Y2ScAlO6 (R-3), +1.6% uniaxial strain along [0001] / PBEsol / energy relative to the unstrained cell: 1.793 meV/atom / uniaxial stress, positive in tension: 3.483 GPa
Eu₂H₃Cl (P3̄m1), +1.6% biaxial strain in the (0001) plane / PET-OMat-S (machine-learned potential) / energy relative to the unstrained cell: 2.598 meV/atom / mean in-plane stress, positive in tension: 1.577 GPa
chalcopyrite copper aluminum diselenide, +0.5% uniaxial strain along [001] / SevenNet-l3i5 (machine-learned potential) / energy relative to the unstrained cell: 0.079 meV/atom / uniaxial stress, positive in tension: 0.220 GPa
TaNb₃P₈ (P1), +2.4% biaxial strain in the (001) plane / GAM (remark: doubtful: it relaxed to a cell whose proportions differ from the given one's by over 8%) / energy relative to the unstrained cell: 10.31 meV/atom / mean in-plane stress, positive in tension: 4.867 GPa
Cd₂HfTiO₆ (R3), +3% uniaxial strain along [0001], other dimensions held / PBEsol / energy relative to the unstrained cell: 6.052 meV/atom / uniaxial stress, positive in tension: 5.530 GPa
NaBiTi₂O₆ (sodium bismuth titanate) (R3), +2.4% biaxial strain in the (0001) plane, other dimensions held / PET-OMAD-S (machine-learned potential) / energy relative to the unstrained cell: 13.56 meV/atom / mean in-plane stress, positive in tension: 7.253 GPa
ZrPd2Cu (I4/mmm), -4.5% biaxial strain in the (110) plane / EAM (force field) (remark: doubtful: it relaxed to a cell whose proportions differ from the given one's by over 8%) / energy relative to the unstrained cell: 50.88 meV/atom / mean in-plane stress, positive in tension: -11.02 GPa
Ir₃Fe (Cmcm), +1% biaxial strain in the (001) plane / PET-OMat-S (machine-learned potential) / energy relative to the unstrained cell: 3.983 meV/atom / mean in-plane stress, positive in tension: 4.428 GPa
Mo₄Au₃O₁₂ (Im3̄), +2% biaxial strain in the (001) plane, other dimensions held / PET-OMat-S (machine-learned potential) / energy relative to the unstrained cell: 11.95 meV/atom / mean in-plane stress, positive in tension: 7.241 GPa
Sr₆Pt₂Au (P3̄1m), +1.2% biaxial strain in the (0001) plane / PBEsol / energy relative to the unstrained cell: 1.541 meV/atom / mean in-plane stress, positive in tension: 0.526 GPa
V₃Pd₂Pt (P4/mmm), +2.4% uniaxial strain along [110] / mBEEF (remark: doubtful: the reference from which the result counts may be unsound) / energy relative to the unstrained cell: 0.647 meV/atom / uniaxial stress, positive in tension: 3.525 GPa
HfSnSe4 (P-3m1), +2% biaxial strain in the (0001) plane / PET-OMAD-S+D3(BJ) (machine-learned potential) / energy relative to the unstrained cell: 7.335 meV/atom / mean in-plane stress, positive in tension: 2.384 GPa